transition-state theory on optB88-vdW//r2SCAN+rVV10 predicts that tetrakis(dimethylamido)hafnium adsorbed on a full inhibitor layer of butylphosphonic acid (bound by BuPO3H2 → PC4H10O3* + ½ H2; 5.7 per nm²) on bare Ru(0001) slab (10 Pa gas pressure, 1.57 nm² cell) (remark: not checked against measurements; the reference layer relaxed to a lower form; with estimated vibrations) has a lg θ_eq for molecular adsorption at 250 °C, with no reactions considered of -6.8. transition-state theory on rev-vdW-DF2//r2SCAN+rVV10 predicts that MoOCl4 adsorbed on dehydrated amorphous SiO₂ with 1.4 free OH groups per nm² and strained, exposed Si atoms (10 Pa gas pressure, 1.45 nm² cell) (remark: not checked against measurements; one patch of a glass that a learned potential made; the slab has a lower form) has a lg θ_eq for molecular adsorption at 250 °C, with no reactions considered of -7.5. transition-state theory on HSE06-D3(BJ)//r2SCAN+rVV10 gives butyltrihydroxysilane adsorbed on amorphous Si₃N₄, surface groups: 4.3 NH₂/nm² + 4.3 NH/nm² (10 Pa gas pressure, 1.16 nm² cell) (remark: not checked against measurements; one patch of a glass that a learned potential made; the slab has a lower form) a lg θ_eq for molecular adsorption at 250 °C, with no reactions considered of -2.0. transition-state theory on r2SCAN+rVV10 gives HfI4 adsorbed on a full inhibitor layer of acetic acid (bound by AcOH → C2H3O2* + ½ H2; 7.4 per nm²), less one molecule per cell, on bare W(110) slab (10 Pa gas pressure, 1.48 nm² cell) (remark: not checked against measurements; with estimated vibrations) a lg θ_eq for molecular adsorption at 250 °C, with no reactions considered of -9.7.